When a neutral Pt vacancy (next to 5 Se and 1 Te) in a sheet of Pt2Se3Te (24-atom cell) is calculated with HSE06+D3(BJ) (remark: doubtful), the work function φ is 5.33 eV. When the (1 1 0) Ag₄Au₄Pt surface [I4/mmm, tetragonal] (12.1 Å film) is calculated with HSE06 hybrid DFT (remark: doubtful), the work function φ is 4.64 eV. We ran DFT (PBEsol) on the (0001) surface of TaSn2 [P6422] (9.8 Å film) and found that its work function φ is 4.30 eV. When the (0 0 1) Pt₄Co₂Fe₃ surface [C2/m, monoclinic] (15.0 Å film) is calculated with BEEF-vdW, the work function φ is 4.55 eV.